Pt6Ga8Ge (space group R-3) / HSE06 hybrid DFT / D(E) averaged from about 0.4 eV below to about 0.4 eV above EF 0.174 states/eV per atom
orthorhombic IrPTe (space group Pbca), (001)-oriented surface, thickness t = 18.3 Å / TASK / electron affinity χ 3.84 eV
VTl2AgCl6, (10-10)-cut slab, ~12 Å thick, indexed on the ordered crystal's axes, outermost Cl replaced by I / r2SCAN meta-GGA / magnetization M 0.20 μB/atom
orthorhombic Ge5Si3C2 (space group Imm2), (100)-oriented surface, thickness t = 7.2 Å / GGA-PBEsol / D(E) averaged from about 0.2 eV below to about 0.2 eV above EF 0.301 states/eV per atom
cubic Pt2YCa (space group Fm-3m), (110)-oriented surface, thickness t = 7.3 Å / TM / WF 3.27 eV
monoclinic Ni3Pt4W2 (space group C2/m) / PET-OMat-S (machine-learned potential) / E_f -0.26 eV per atom
GaAl3N3P (space group Pm), Cd substituting for Ga, 1 in 4 / r2SCAN meta-GGA / unit-cell edge length a 5.455 angstrom / length of lattice vector b 3.249 angstrom / cell length c 5.807 angstrom / mean distance between the dopant and its 4 nearest neighbours 2.267 angstrom / ΔV_atom/V_atom 1.472 %
Ba4NiO6 (space group R-3c), neutral Ni vacancy, 44-atom cell / GGA-PBEsol (remark: doubtful: the moment doesn't fit the electron count, so bands are partly filled on this k-mesh) / calculated largest spacing between adjacent energy levels near the Fermi level 0.853 eV / calculated E_gap (HOMO-LUMO) 0.000 eV
rhombohedral CuPt3 (space group R-3m), (10-10)-oriented surface, thickness t = 3.9 Å / GGA-PBEsol / surface energy per unit area 2.08 J m⁻²
cubic Fe2HfGe (space group Fm-3m) / GGA-PBEsol / E_f -0.43 eV per atom
cubic Nb4Ba3O12 (space group Im-3m), Ba_Nb^{0} center, 38-atom simulation cell / r2SCAN meta-GGA / D(E) averaged from about 0.4 eV below to about 0.4 eV above EF 0.080 states/eV per atom
tetragonal Al3CuRu2 (space group P4/mmm) / GGA-PBEsol / D(E) averaged from about 0.4 eV below to about 0.4 eV above EF 0.402 states/eV per atom
orthorhombic Mn3Rb2Se4 (space group Ibam), Rb_i^{0} center, 36-atom simulation cell / HLE16 (remark: not the ground state) / calculated largest spacing between adjacent energy levels near the Fermi level 1.711 eV / calculated E_gap (HOMO-LUMO) 0.187 eV
hexagonal Fe3UB2 (space group P6/mmm) / HISS / D(E) averaged from about 0.4 eV below to about 0.4 eV above EF 0.238 states/eV per atom
tetragonal NaRbS (space group P4/nmm), (100)-oriented surface, thickness t = 7.0 Å / PET-OMAD-S (machine-learned potential) / surface energy per unit area 0.40 J m⁻²
Zr7C3N4 (space group Cm), P substituting for N (site 2 of 4), 1 in 12 / r²SCAN+rVV10 / D(E) averaged from about 0.4 eV below to about 0.4 eV above EF 0.240 states/eV per atom
tetragonal Co3Fe13 (space group P4/mmm) / r2SCAN meta-GGA / E_f -0.10 eV per atom
rhombohedral AlRu4Ta2Ti (space group R-3m), (11-20)-oriented surface, thickness t = 10.9 Å / HISS / WF 4.75 eV
orthorhombic GaAgS2 (space group Pmn21), (100)-oriented surface, thickness t = 5.8 Å / HSE06 hybrid DFT / calculated E_gap 2.79 eV [measured: bulk GaAgS2 (chalcopyrite, I-42d): band gap 2.69 eV (300 K, direct)]
hexagonal AgPdZr (space group P63/mmc) / r²SCAN+D3(BJ)+SOC / D(E) averaged from about 0.2 eV below to about 0.2 eV above EF 0.666 states/eV per atom
orthorhombic ZnNi4Y2Ge3 (space group C222), Cu_Ni center (site 2 of 3), 1 of 12 replaced / r2SCAN meta-GGA / substitutional energy 0.36 eV
MgPb3Sn2S6 (space group P3m1), Ge substituting for Pb (site 1 of 3), 1 in 9 / PET-OMAD-S (machine-learned potential) / substitutional energy 0.64 eV
orthorhombic Cu2SrO3 (space group Cmmm) / MN15-L / D(E) averaged from about 0.4 eV below to about 0.4 eV above EF 0.289 states/eV per atom
rhombohedral ZnCuBa2 (space group R3m), (11-20)-oriented surface, thickness t = 8.9 Å / HSE06 hybrid DFT / calculated E_gap 0.00 eV
hexagonal ZnY4N3 (space group P63/mmc) / r2SCAN meta-GGA / unit-cell edge length a 3.476 angstrom / cell length c 26.29 angstrom
monoclinic Sn2SrCs2Se4 (space group C2/m) / r²SCAN+D3(BJ)-ATM / calculated largest spacing between adjacent energy levels near the Fermi level 1.019 eV / calculated E_gap (HOMO-LUMO) 1.019 eV
tetragonal Cr4Mo (space group I4/m) / BEEF-vdW / D(E) averaged from about 0.2 eV below to about 0.2 eV above EF 0.754 states/eV per atom
TaNb3Co8 (space group P3m1), neutral Co vacancy (site 2 of 4), 36-atom cell, from the pure elements / r²SCAN+rVV10 / formation energy 2.24 eV
trigonal GeSi11 (space group P31m), V_Si^{0} center (site 4 of 5), Ge-rich limit, 36-atom supercell / DFT-LDA (remark: doubtful: it includes the strain energy of another functional's geometry) / formation energy 3.51 eV
tetragonal Ga4AuPd3Ca2 (space group P-4m2), V_Pd^{0} center (4-fold site), 30-atom host supercell, chemical potentials taken from the elemental phases / SevenNet-0 (machine-learned potential) / formation energy 1.23 eV
Y2PtAs2, (11-20) film, about 8 Å thick (on the ordered crystal's own axes), with Ag for the outermost Pt / HSE06 hybrid DFT / calculated E_gap 0.00 eV
tetragonal Ga2Ca4N (space group I41/amd), (101)-oriented surface, thickness t = 9.3 Å / WC / calculated E_gap 0.00 eV